Simulation summary

HSE06//r2SCAN+rVV10 run on S-adsorbed Si(100) (θ = 6.8 S/nm², clean starting surface: p(2×2), buckled dimers), reaction S(g) → S(surface), 1.18 nm^2 surface supercell (remark: r2SCAN+rVV10 missed its lab check on metals; a rebuilt layer, which a real surface needn't reach) finished: mean differential reaction energy over the range from zero to this coverage = -4.67 eV
PBEsol on HSE06 geometries run on zinc-blende gallium monophosphide in F-43m, cubic, Ga-site As, charge -1, spin 1/2, about C3v symmetry, nucleus: Ga with 4 P at 2.35 to 2.37 Å, 3.14 Å from the atom with the most spin, mean of 3 alike (remark: a mean over unlike nuclei or directions; the isotropic part lacks core polarization) finished: ⁶⁹Ga isotropic hyperfine coupling = -13.1 MHz, b(⁶⁹Ga) (axial hf term, A∥ = a + 2b) = -1.01 MHz
r2SCAN+rVV10 run on single Zr atom on unsupported 1H-phase MoTe2 monolayer with one substitutional O at an upper-face Te site, as adsorbed, bottom-side approach finished: Bader charge of Zr = 1.02 e, atomic moment of zirconium by Hirshfeld analysis = 1.85 μB, N↑ − N↓ = 4 μB, nearest-neighbor Zr–Te distance = 2.77 Å
r2SCAN + transition-state theory run on O vacancy in amorphous Al–Sn–Zn–O with a cation ratio Al:Sn:Zn of 1:2:4, averaged over sites (remark: a learned potential made the glass; not checked against measurements) finished: log10(k/s⁻¹) for the lowest-barrier vacancy jump at 100 °C, q = +2 = 4.9, log10(k/s⁻¹) for the lowest-barrier vacancy jump at 250 °C, q = +2 = 7.2, log10(k/s⁻¹) for the lowest-barrier vacancy jump at 400 °C, q = +2 = 8.5
rev-vdW-DF2 with HSE06 band edges run on CuAu-ordered GaAlAs2 in P-4m2, Re on Ga's site, an ordered alloy, with the pure elements as reservoirs (remark: not checked against measurements) finished: formation energy for EF in the middle of the band gap = 3.48 eV, q minimizing the formation energy E_f(q) at EF = Eg/2 above the VBM = 0.00 e
DD-PBE0 on HSE06 geometries run on zircon-type hafnium(IV) silicate, F–Si defect pair (F_{O}–Si_{Hf}), charge 0, spin 1/2, about C1 symmetry, nucleus: O with 1 Si at 1.61 Å and 1 Hf at 2.04 Å, 2.49 Å from the atom with the most spin finished: a_iso(¹⁷O) = -27.6 MHz, anisotropic ¹⁷O hyperfine coupling constant b (A∥ = a + 2b) = -5.89 MHz, nuclear quadrupole coupling constant of ¹⁷O = -3.29 MHz, spin density integrated over the atom's Voronoi cell = 0.042 electrons
rev-vdW-DF2//r2SCAN+rVV10 run on O2 adsorbed on β-Si3N4(0001) with 6.0 Cl and 6.0 NH per nm², coverage 0.67 per nm², intact (remark: not checked against measurements) finished: adsorption energy (negative if bound) = -0.08 eV
PBEsol run on Q³ α-cristobalite SiO2(101) surface (4.9 SiOH nm⁻²), band of the O-H stretch of weakly hydrogen-bonded OH bonded to Si (the higher in wavenumber of 2 such; 2 modes per cell) at the reacting site before the step O-H* + HfCp(NMe2)3 → O-Hf(NMe2)3* + CpH, supercell cross-section 1.6 nm² finished: average length of the stretching bonds = 0.979 Å
r2SCAN on r2SCAN+rVV10 geometries run on (0001) face of wurtzite-structure ZnO after hydroxylation, carrying 5.6 OH bridges per nm², surface Zn atom (bonded to 4 O; 1.4 Å below the adsorbate-free surface's top heavy atom) beside the adsorbed product of the step OH* + NH3 → NH2* + H2O, surface coverage 0.92 nm⁻² (remark: the slab has an unscreened polarization field; the product may have lower forms) finished: ground-state partial charge on Zn from Bader analysis = 1.28 e, Bader atomic charge q(Zn) in the core-hole final state, hole charge counted = 1.85 e
HSE06 run on zinc-blende gallium monoarsenide in F-43m, cubic, Pt interstitial, zero net charge (remark: rough, as an atom is too loosely held to be harmonic) finished: smallest eigenvalue of the on-site force-constant matrix of Pt = 1.9 eV/Å², on-site IFC of Pt (intermediate axis) = 7.5 eV/Å², Pt self-force constant along the stiffest principal axis = 7.5 eV/Å²
r2SCAN+rVV10//rev-vdW-DF2 run on CF3C(O)O* dissociation to CF2C(O)O* + F* on F/Ir(111) with an initial coverage of 7.8 F atoms/nm², cell cross-section 1.03 nm^2 (remark: the same calculation in rev-vdW-DF2 missed its lab check on clean surfaces' barriers) finished: Ea from the adsorbed reactant = 1.33 eV, reverse Ea relative to isolated adsorbed products = 0.47 eV, transition-state destabilisation relative to the clean surface, both energies referenced to the gas (positive = less stable) = -0.41 eV
HSE06 run on 4H-carborundum, Si-site Ca, 4H polytype, charge +1, spin 3/2, on the quasi-cubic site of Si, about Cs symmetry, nucleus: C with 3 Si at 1.83 to 1.85 Å and 1 Ca at 2.24 Å, 3.65 Å from the atom with the most spin, mean of 2 alike (remark: a state with opposed spins is lower; the ground state is unsure) finished: principal ¹³C hyperfine coupling constant of smallest magnitude = -0.70 MHz, intermediate-magnitude principal value of the ¹³C hyperfine tensor = -0.74 MHz, largest-magnitude principal component of the carbon-13 HFC tensor = 40.9 MHz, core spin-polarisation contribution to the ¹³C Fermi contact term = -16.0 MHz
r2SCAN ΔSCF on r2SCAN+rVV10 geometries run on bare Si0.5Ge0.5(100), with buckled dimers (p(2×2)), O atom (bonded to C, and to Si of the surface) of intact adsorbed HCOOH, coverage 0.82 per nm² (remark: not checked against measurements; one random arrangement of the alloy) finished: initial-state contribution to the oxygen 1s chemical shift from oxygen bonded to carbon in HCOOH vapour = 2.95 eV
PBE0-D4//rev-vdW-DF2 run on gaseous Ti2(OiPr)6Cl2 in the saturated vapor over solid Ti2(OiPr)6Cl2, crystal type: molecular, space group: P43212, formula units per primitive cell: 4 (remark: the same calculation in rev-vdW-DF2 missed its lab check on differences between like compounds; melting and decomposition are ignored; this method overstates metal-organics' vapor pressures, on average over tenfold; a very soft mode may overstate the entropy and pressure) finished: mole fraction x at the 1 Torr vapor-pressure temperature = 1.9e-06
HISS run on an O dangling bond (backed by two Hf) with added H near the interface of amorphous HfO2 on monolayer MoS2, 1.4 Å into the amorphous HfO2 from interface 2 (remark: one site in one model; a lower structure may be missing; not checked against measurements) finished: E_pass with H2 molecules, EF at midgap of monolayer MoS2, negative means exothermic = -2.58 eV
HSE06 (relaxed in HSE06) run on self-trapped holes (a peroxide at charge +2) in amorphous InGaZnO4 (cooled at 270 K/ps), average taken over sites lying at the VB edge EV (remark: a learned potential made the glass; not checked against measurements, and a related check on crystals missed) finished: transition level ε(2+/0) measured from the VBM = 0.84 eV, transition level ε(2+/1+) measured from the VBM = 1.03 eV, transition level ε(1+/0) measured from the VBM = 0.71 eV
HSE06 run on near-interface oxygen vacancy in a-ZrO2/a-Al2O3, d_int = 1.8 Å (in a-ZrO2, from interface #1) (remark: one site in one model; the glass itself may hold the carrier; this method missed its lab check) finished: (+1/0) charge transition level above the a-ZrO2 VBM = 4.55 eV
HISS run on interstitial O in amorphous In-Ga-Zn oxide (In:Ga:Zn = 2:1:2) (remark: a learned potential made the glass; not checked against measurements; it may sooner change its charge at most sites; a lower hop is often missed) finished: standard deviation over sites of the lowest single-hop barrier (charge 0, the O-O bond passes to another pair of O) = 0.27 eV
PBEsol on r2SCAN geometries run on added Sb atom in a-Ni55W45, initially placed in the largest voids and relaxed, averaged over sites (remark: the same calculation in r2SCAN missed its lab check; a learned potential made the glass; single hops understate the barrier to diffusion) finished: lowest single-hop migration barrier = 1.89 eV
r2SCAN run on B1-phase AlN with In occupying 8.33% and Lu occupying 8.33% of cation sites, no applied stress, one SQS realization with cell contents Al40In4Lu4N48 (remark: the same calculation in HSE06 missed its lab check) finished: calculated band gap Eg (counting any defect levels) = 3.7 eV
r2SCAN+rVV10 run on single Au atom adsorbed on Cu(110) finished: energy change on exchange with a surface atom = 0.086 eV
LAK on r2SCAN geometries run on amorphous In-Zn-O with In:Zn = 2:1, O atom (bonded to 2 In and 2 Zn; to 3 In and 1 Zn without the defect; 1.64 Å from the defect) at an O vacancy (charge +2; the missing O was bonded to 1 In and 3 Zn; nearest metals Zn at 1.9 Å, Zn at 2.3 Å, Zn at 2.4 Å, In at 2.5 Å and In at 3.3 Å) (remark: such values missed their lab check; a learned potential made the glass) finished: ¹⁷O NMR quadrupolar coupling parameter C_Q = -2.46 MHz
PBE0-D3(BJ) on r2SCAN+rVV10 geometries run on non-crystalline Sc2O3, reaction Sc-O + HF → Sc-F + H-O of one molecule with one Sc-O bond, for one 2.06 Å bond chosen for a low-energy transition state, attacked Sc bonded to 6 O, leaving O bonded to 4 Sc at 98°, 103° and 145° to that bond (remark: the same calculation in r2SCAN+rVV10 missed its lab check on reaction energies; a learned potential made the glass; other bonds change too; the search is unsure in glasses with a metal; the molecule falls apart with no barrier; the attacked bond doesn't fully break) finished: ΔE_rxn (vs. free molecule + empty glass, negative = favourable) = -1.70 eV
PBEsol ΔSCF on r2SCAN geometries run on amorphous Al2O3 between TiN(001) electrodes with 5.2 more O per nm², Al atom (bonded to 3 O at 1.75 to 1.86 Å and 1 N at 1.83 Å; bonded to the added N; 2.9 Å into the amorphous Al2O3 from the electrode's outer plane) at N on O's site (1.9 Å into the amorphous Al2O3 from the electrode's outer plane) in a stack (remark: atoms' shifts narrowly missed their lab check; one small model of the interface; the stack has a lower, rebuilt form; the frozen core made Al's shifts 12% off in test molecules) finished: Al 2p core-level shift relative to the same atom in the defect-free structure = -0.62 eV, Al 2p chemical shift due to initial-state effects, relative to the same atom in the defect-free system = -0.41 eV, core-hole screening contribution to the Al 2p shift with respect to the same atom in the absence of the defect = -0.21 eV